compound & system & method & nitrogen-magnesium distance in the transition-state geometry, for the bond that forms [Å] & silicon-fluorine distance in the transition-state geometry, for the bond that forms [Å] & silicon-nitrogen distance in the transition-state geometry, for the bond that breaks [Å] & r‡(F-Mg), shorter of two cleaved bonds [Å] & F-Mg distance at the transition state, a bond that the reaction breaks, longer of two [Å] & lower bound on the barrier's imaginary frequency along the reaction coordinate at the transition state [cm-1] \\
\hline
MgF2(110) & ligand transfer F* + Si(CH3)3(NMe2) → NMe2* + SiF(CH3)3, which hands NMe2 to a top Mg atom (originally bonded to 5 F), 1.58 nm² cell & r2SCAN+rVV10 & 2.09 & 1.76 & 2.75 & 2.11 & 2.14 & 76 \\